Calculated properties

| formula | symmetry | system | theory | remark | result |
|---|---|---|---|---|---|
| argutite (germanium dioxide) | - | point defect Cd_Ge, charge -1, spin 1/2, about D2h symmetry, nucleus: Cd with 6 O at 2.07 to 2.11 Å, part of the defect and with the most spin | DD-PBE0 on HSE06 geometries | the isotropic part lacks core polarization | ¹¹¹Cd isotropic hyperfine coupling constant 448 MHz; b(¹¹¹Cd) [A∥ = a + 2b] 93.2 MHz |
| amorphous In-Ga oxide (In:Ga = 2:1) | - | O atom (bonded to 3 In and 1 Ga at 1.97 to 2.22 Å), defect-free, quenched sample 3 | DFT-r2SCAN | such values missed their lab check; a learned potential made the glass | ¹⁷O quadrupolar coupling constant C_Q 1.61 MHz; electric-field-gradient (EFG) asymmetry η 0.88 |
| Ga vacancy near the SiO2 interface on both polar faces of Al0.25Ga0.75N | - | 5.8 Å into the Al0.25Ga0.75N from interface 1, the metal face, (0001), of Al0.25Ga0.75N against SiO2, site bonded to 4 N | HISS | one site in one model; the defect moves or rebonds away from this site; not converged with the cell's size; a broken-symmetry spin state; the same calculation in HSE06 missed its lab check | effective correlation energy U_eff at charge state +1 -0.29 eV |
| non-crystalline In–Ga–Zn oxide with [In]:[Ga]:[Zn] = 1:3:6 | - | O atom (neighbours Zn at 1.85 Å (which has 3 O), In at 2.07 Å (4 O), Zn at 2.16 Å (4 O), Zn at 2.18 Å (5 O); 3.18 Å from the defect) at an O vacancy holding one H (charge 0; as H on metal; the missing O was bonded to 2 Ga and 2 Zn; nearest metals Ga at 1.8 Å, Ga at 2.1 Å, Zn at 2.5 Å, Zn at 2.9 Å and Zn at 2.9 Å) | DFT-r2SCAN | a learned potential made the glass; this form is never the stable one in HSE06 | spin-up minus spin-down s-electron count in the atomic PAW sphere 0.005 electrons; on-site p spin magnetisation within the PAW radius 0.076 electrons |
| bare a-Al2O3 surface | - | surface O atom (bonded to H and 2 Al; level with the adsorbate-free surface's top heavy atom) beside reacted HBr (split into Br (on Al) and H (on O)), surface concentration Γ = 0.90 nm⁻² | r²SCAN ΔSCF on r²SCAN+rVV10 geometries | its lab check passed, but had no case like this; one small patch, and a learned potential made the glass; other products may be lower | O 1s binding energy (referenced to the vacuum level of the adsorbate-free surface, calibrated to one measured line) 539.00 eV; O 1s CLS relative to the substrate component 2.13 eV; O 1s CLS in the initial-state approximation, relative to the substrate peak 1.27 eV; O 1s final-state shift vs. the substrate line 0.86 eV |
| aqueous cleavage of the Si-O bond of Si(CH=CH2)(CH3)2-OSiH3 (a cluster model of a silylated oxide or low-k film) by OH⁻ | - | extra explicit waters: 3, etchant: 1 M, mechanism: associative | r²SCAN-D4/SMD//B3LYP-D4 | this method missed its lab check; the change with temperature is unreliable | per-bond log10 TST rate (rate in s⁻¹) for 1 M etchant at T = 80 °C 2.0 |
| trigonal lithium niobate | - | point defect Pt_Li | r²SCAN with HSE06 band edges | spin-orbit coupling matters here, and is left out; less sure for a partly filled d or f shell; an unsure finite-size correction; the host's gap is unsure | (4+/3+) transition level above the valence band 0.99 eV; (4+/3+) transition level below the conduction band 4.04 eV |
| SiH3N(CH3)2* → SiH2N(CH3)2* + H* on Br-precovered, Si-terminated TaSi2(10-12) (7.9 Br/nm²) | - | surface cell area 1.53 nm² | optB88-vdW//rev-vdW-DF2 | the same calculation in rev-vdW-DF2 missed its lab check on clean surfaces' barriers; the surface itself rearranges; an adsorbed state may be short-lived; it may split as it lands; the layer has a lower arrangement that the search missed; the layer rearranges into a higher form than its reference, and a lower one may exist; may include a further rebuilding of the surface | activation barrier relative to the adsorbed reactant 1.53 eV |
| bilayer of WSiGeN4 (N-Si-N-W-N-Ge-N from the bottom) in AbBcBbA BaAcAaB stacking | - | stacking order: bottom → top, anions: uppercase | optB86b-vdW | not checked against measurements | calculated E_g 1.10 eV |
| amorphous indium gallium oxide with an atomic In:Ga ratio of 1:1 | - | O atom (bonded to 1 In and 2 Ga; 3.64 Å from the defect) at an O vacancy holding one H (charge +1; as H on metal; the missing O was bonded to 1 In and 2 Ga; nearest metals Ga at 1.6 Å, In at 2.2 Å, Ga at 2.8 Å, In at 3.4 Å and Ga at 3.6 Å) | HSE06 on r²SCAN geometries | such values missed their lab check; a learned potential made the glass; includes a lasting rearrangement of the glass | ¹⁷O quadrupolar coupling constant C_Q -5.45 MHz |
| anatase (titanium dioxide) | - | point defect Cu_Ti, total magnetic moment 4 μB for q = +1 and 3 μB for q = 0 | r²SCAN + one-dimensional multiphonon theory with HSE06 coupling | the same atoms are lower as another defect; from an extrapolated curve; other routes probably dominate; such values missed their lab check badly, and real capture can be far faster | direct multiphonon-emission cross section for conduction-band electron capture at 300 K, q = +1 5.6e-23 cm² |
| interstitial oxygen near the interfaces of a HfO2/SiO2 bilayer dielectric on Si(001) | - | 1.9 Å into the amorphous HfO2 from interface 2, the first interface of SiO2 with HfO2, bonded to 2 Hf + 1 O at charge 0, bonded to 3 Hf at charge -2, Fermi level at the VBM of Si, against O2 molecules | DFT-HSE06 | one site in one model; not checked against measurements | defect formation energy in charge state 0 0.45 eV; defect formation energy in charge state -2 -2.30 eV |
| gas-phase dissociative ionization e⁻ + SiBr(NMe2)2 → SiBr(NMe2) + NMe2⁺ (rearranged) + 2 e⁻ | - | - | CCSD(T)//ωB97X-D3(BJ) | not checked against measurements | thermochemical threshold at 0 K 7.71 eV |
| bare Co(0001) | - | ordered monolayer of the thiol C11H25NS (R-SH → RS* + ½ H2, R = 11-aminoundecyl), 3.81 molecules per nm², 1 per cell | rev-vdW-DF2 | this kind of calculation missed its lab check; such tilts were far too large | cant angle of the chains from the surface normal 49 ° |
| thermal atomic layer deposition of NiSi from Ni(EtCp)2 and SiH3CH3 (pulsed in that order) on NiSi(111) terminated by both Ni and Si | - | doses: 10 Pa for 2 s then 100 Pa for 10 s, with 5 s purges | a mean-field microkinetic model on r²SCAN+rVV10//rev-vdW-DF2 (worse than guessing on published processes) | this model missed its lab check; growth from the precursor alone may be false; the model has no sink for the precursor's carbon, so any that stays limits growth; no growth of NiSi, with solid C favoured; that may be false, as this functional puts deposition too far uphill | net growth per cycle of nickel at a deposition temperature of 200 °C 0.055 atoms/nm²; net growth per cycle of silicon at a deposition temperature of 200 °C 0.021 atoms/nm²; net growth per cycle of nickel at a deposition temperature of 300 °C 0.00 atoms/nm²; net growth per cycle of silicon at a deposition temperature of 300 °C 0.026 atoms/nm² |
| non-crystalline In–Ga–Zn oxide with [In]:[Ga]:[Zn] = 3:1:1 | - | O atom (bonded to 2 In and 1 Zn; 2.40 Å from the defect) at an O vacancy holding one H (charge -1; as H on metal; the missing O was bonded to 2 In and 2 Zn; nearest metals Zn at 1.7 Å, In at 1.9 Å, Zn at 2.2 Å, In at 2.4 Å and Zn at 3.3 Å) | DFT-r2SCAN | not checked against measurements; a learned potential made the glass; it may ionize in a larger cell; metals trap two of the electrons, and in HSE06 such forms are almost never as stable as charge +1; without the cell's charged background, about 0.2 eV higher per unit of positive charge; with the core hole its sign may differ | initial-state O 1s core-level binding energy shift relative to the O average in the defect-free film -0.05 eV; O 1s BE shift (initial state only, same atom, defective minus pristine) 0.03 eV |
| SnO2 (amorphous) | - | one He atom, at one cell's bottleneck, in a ring of 5 Sn and 5 O atoms, centred 1.44 Å from the nearest atom of the undisturbed glass, closest contact He to O 1.98 Å | rev-vdW-DF2 on r²SCAN+rVV10 geometries | not checked against measurements; a learned potential made the glass | overall permeation barrier along the optimal minimum-energy path (MEP) through the glass, referenced to the isolated gas species 1.64 eV; percolation barrier for diffusion through the glass, measured from the deepest site 1.65 eV |
| an extra Y atom in amorphous W50Si20N30 | - | relaxed from the largest voids, mean over sites | PBEsol on r²SCAN geometries | the same calculation in r2SCAN missed its lab check; a learned potential made the glass; other atoms move most in some hops; a lower path may be missing; an estimate, as the glass settled further at some sites; single hops understate the barrier to diffusion | saddle-point solution energy of the lowest-barrier hop vs. bulk Y 0.98 eV |
| amorphous Ga-Zn oxide (Ga:Zn = 5:1) | - | O atom (bonded to 3 Ga; to 3 Ga and 1 Zn without the defect; 2.87 Å from the defect) at an O vacancy holding two H (charge 0; as two H on metals; the missing O was bonded to 3 Ga; nearest metals Ga at 1.7 Å, Ga at 1.9 Å, Ga at 2.1 Å, Zn at 2.9 Å and Ga at 3.0 Å) | HSE06 on r²SCAN geometries | such values missed their lab check; a learned potential made the glass | ¹⁷O quadrupolar coupling constant C_Q 4.94 MHz |
| GaN(10-10), with one F on each top Ga and one H on each top N, after replacing 3.0 N per nm² by 3 F each | - | reaction N(surface) + 3/2 F2(g) → 3 F(surface) + 1/2 N2(g), 0.99 nm² cell | RPBE//r²SCAN+rVV10 | not checked against measurements; a rebuilt layer, which a real surface needn't reach | average reaction energy from zero to this coverage -7.94 eV |
| trigonal yttrium oxyfluoride | - | point defect Cd_Y | DD-RSH-CAM | the host's gap may be too wide; this method missed its lab check | (+/-) transition level above the valence band 2.69 eV; (+/-) transition level below the conduction band 5.84 eV |
| Pca2₁ HfO2 with 6.25% Gd on cation sites, compensated by vacancies on 1.56% of O sites | - | (001) film, biaxial strain ε = +3%, one Hf30Gd2O63 quasirandom cell, lowest-lying unconstrained +P to −P path found, 32 f.u. | r²SCAN+rVV10 | 4f levels left out | volume per cation site (TS) 35.16 Å^3; calculated E_g (at the transition state) 3.83 eV |
| platinum dialuminide | Fm-3m | interstitial O diffusion | r²SCAN+rVV10 on rescaled r²SCAN geometries | not checked against measurements; the lowest interstitial has a host atom off its site, which may take a high barrier to reach; in the undisturbed crystal it would dissolve less, bind to vacancies more strongly and perhaps move faster; reaching this path from the most stable site may cost more | migration barrier for 3D diffusion without ZPE correction 0.91 eV; 3D diffusion barrier with r2SCAN zero-point correction 0.90 eV |
| La,Mo-codoped polar orthorhombic Hf0.5Zr0.5O2 (Pca2₁) with 12.5% La and 6.25% Mo on the cation sites | - | unstressed, one Hf13Zr13La4Mo2O64 special quasi-random structure, single-domain, long axis labelled 1, positive 3 along the polarization relative to the fluorite parent phase | DFT-HSE06 | not checked against measurements; the polar phase is strongly distorted | 33 component of the piezoelectric stress tensor e -2.44 C/m2; 31 component of the piezoelectric stress tensor e -4.16 C/m2; 32 component of the piezoelectric stress tensor e -1.51 C/m2; 15 component of the piezoelectric stress tensor e -0.37 C/m2; 24 component of the piezoelectric stress tensor e 0.32 C/m2 |
| (010)-oriented β-Ga2O3 with a hydroxylated surface (terminal OH: 5.8 × 10¹⁴ cm⁻², bridging OH: 5.8 × 10¹⁴ cm⁻²) | - | C atom (in C4H10Ga; bonded to 3 H and C; C-C 1.53 Å) of the adsorbed product of the step O-H* + GaEt3 → O-GaEt2* + C2H6, surface concentration Γ = 0.73 nm⁻² | r²SCAN on r²SCAN+rVV10 geometries | the product may have lower forms | atoms-in-molecules (AIM) charge on C in the ground state 0.00 e; Bader charge of C with the core hole (hole charge included) -1.09 e; change in adsorbate Bader electron population from the ground state to the core-hole state (overestimates electron transfer) 0.11 |
| *CH3CH2OH → *CH3CHOH + *H on Ir(111) predosed with chlorine to 7.8 atoms nm⁻² | - | surface cell area 1.03 nm² | optB88-vdW//rev-vdW-DF2 | the same calculation in rev-vdW-DF2 missed its lab check on clean surfaces' barriers; the search may have missed a lower arrangement of the layer; the barrier may be too low, as DFT didn't follow the whole path | activation energy of the reverse reaction from the separately adsorbed products 0.25 eV; E_a,app (from the gas-phase reactant) 0.26 eV |
| interstitial O near the interface of amorphous Al2O3 on amorphous In3GaZn2O8 | - | 2.3 Å into the amorphous Al2O3 from interface 1, bonded to 2 O at charge +2, bonded to 1 Al + 1 In + 1 Zn at charge -2 | DFT-HSE06 | one site in one model; its depth differs with its charge; this method missed its lab check | a_iso (17O, atom with the most spin, q = -1) -43.5 MHz |
| hafnon (hafnium silicate) | - | point defect Cu_i | DD-RSH-CAM | a lower state may be missing; the carriers may be the host's own; this method missed its lab check on levels | ZPL position for electron capture by a center of charge +2 4.78 eV; reorganization energy for electron capture by the q = +2 defect 1.46 eV; ⟨ħω⟩ (e⁻ capture, initial q = +2) 73 meV; classical electron capture barrier for charge state +2 1.90 eV; PL band maximum ħω_max for radiative capture of a CBM electron in charge state +2 3.33 eV; PL band width W(300 K) for electron capture by the +2 state 0.81 eV |
| one Nb atom on free-standing monolayer 1T-TiS2 with two S vacancies, one in each face and as close as they can be | - | - | RPBE on r²SCAN+rVV10 geometries | not checked against measurements; the empty opening is metastable; a trap on the path costs more to leave; assumes that the spin changes freely | barrier to cross the sheet from its landing position 0.64 eV |
| Zr at the Σ5 (310)[001] symmetric tilt grain boundary in fcc Rh | - | one solute atom per 0.91 nm² | DFT-r2SCAN | only its sign was checked against measurements | Rice-Wang change in cleavage work per impurity atom (negative when embrittling), impurity left in place on cleavage 0.50 eV; ΔW_sep per unit area, no solute redistribution after cleavage 0.09 J m⁻² |
| Mg-for-Si substitution at the (113) twin boundary of C54-TiSi2 | - | solute loading 2.79 atoms nm⁻², a the shortest axis, c the longest | LAK + Landauer transport | the same calculation in r2SCAN missed its lab check on pure metals' clean boundaries; may not be converged | change in specific resistance relative to the clean grain boundary 0.23 fΩ m²; specific resistance (resistance × area) 1.89 fΩ m²; ⟨R⟩, average electron reflection probability 53.3 %; area-normalized Landauer conductance 0.2820 ×10¹⁵ S/m² |
| gaseous Mo(MeCp)(CO)(NO) | - | name: carbonyl(methylcyclopentadienyl)(nitrosyl)molybdenum | G0W0@ωB97X-D3(BJ)//ωB97X-D3(BJ) | not checked against measurements | ionisation energy of occupied level 7, counted from the highest, degenerate levels grouped 14.0 eV; ionisation energy of occupied level 8, counted from the highest, degenerate levels grouped 14.4 eV; ionisation energy of occupied level 9, counted from the highest, degenerate levels grouped 14.7 eV; ionisation energy of occupied level 10, counted from the highest, degenerate levels grouped 14.8 eV; ionisation energy of occupied level 11, counted from the highest, degenerate levels grouped 14.8 eV; ionisation energy of occupied level 12, counted from the highest, degenerate levels grouped 15.1 eV |